hybrid DFT (HSE06) gives a S_C center in 3C-SiC (charge state +2) an isotropic on-site force constant of S of 20.4 eV/Å².
DFT (r2SCAN) predicts that S on Si's site in diamond cubic Si [Fd-3m] (charge +2) has an isotropic on-site force constant of S of 6.7 eV/Å².